Simulation summary

r²SCAN with semicore states gives an In atom (bonded to 6 O at 2.10 to 2.27 Å) in amorphous InGaZnO4 (defect-free, melt-quenched sample 8) (remark: such values missed their lab check, which had only other elements; a learned potential made the glass; the sign means little, as η is near 1) a ¹¹⁵In NMR quadrupolar coupling parameter C_Q of 169 MHz.

r²SCAN with semicore states predicts that an In atom (bonded to 6 O at 2.08 to 2.52 Å) in amorphous In-Ga-Zn oxide (In:Ga:Zn = 10:1:1) (defect-free, quenched sample 3) (remark: such values missed their lab check, which had only other elements; a learned potential made the glass) has a ¹¹⁵In NMR quadrupolar coupling parameter C_Q of -260 MHz.